Calculated properties

Calculations on C on O's site next to N on O's site in beta-Ga2O3 (C2/m) (charge +1, at a 3-fold site of O, C1 symmetry) with PBEsol at r²SCAN's lattice yield a C–N bond length at the defect of 1.302 Å.
Calculations on a C atom (in C12H29N3Ta; bonded to N and 3 C) of the adsorbed product of the step O-H* + Ta(NtBu)(NEt2)3 → O-Ta(NtBu)(NEt2)2* + HNEt2 on hydroxylated α-Al2O3(0001), with 15.3 bridging OH per nm² (coverage 0.73 per nm²) with r²SCAN+rVV10 (remark: the product may have lower forms) yield a carbon–nitrogen bond length of 1.45 Å, a bond length d(C-C) of 1.54 Å and a z coordinate relative to the highest non-hydrogen atom of the slab without adsorbate of 3.5 Å.